Computed values

| Compound | Space group | System | Theory | Remark | Result |
|---|---|---|---|---|---|
| IrSi | No. 62 | V_Ir | r2SCAN | this method missed its lab check on diffusion in compounds; the perfect crystal would probably distort at 0 K; a lower path may exist; the crystal distorts easily, so it may depend on the cell | energy barrier for migration in the a direction, E_m 2.91 eV; migration energy along the b axis 2.82 eV; migration barrier along c 2.99 eV |
| HfC | Fm-3m | Cu migration by the vacancy mechanism, on C's site, paired with a vacancy of C | optB86b-vdW on r2SCAN geometries | not checked against measurements; activation energies built on it missed their lab check | migration barrier in all three dimensions 3.45 eV; E_saddle,max (solute hops) − E_min (solute–vacancy pair) 1.84 eV |